First-principles data

Within ωB97M-V//r2SCAN+rVV10 with a CCSD(T) cluster correction, the etch step (*CH2)(*O)2SiF + CH3F(g) → (*O)2SiF2 + *CH2(CH3) (CH3F breaking the Si-C back bond; CH2 in place of one of the site's O neighbours) on α-cristobalite SiO₂(101) with a single-silanol density of 4.9 × 10^14 cm⁻² (in-plane supercell area: 1.63 nm2) (remark: not checked against measurements) is found to have an E_ads of the reactant prior to reaction (more negative = stronger binding) of -0.33 eV.
Within rev-vdW-DF2//r2SCAN+rVV10, the reaction Ga(CH3)3(g) → Ga(CH3)2* + CH3* (dissociative adsorption) at the two atoms of the upper terrace's last dimer (bare Si and bare Si) on otherwise H-covered Si(001)-2×1 with rebonded SB steps (4.73 nm² cell) (remark: not checked against measurements; a bare dimer is flat rather than buckled in some state) is found to have an adsorption energy before reaction, E(adsorbed) − E(separated) of -0.68 eV and a reaction energy relative to the separated reactants of -2.59 eV.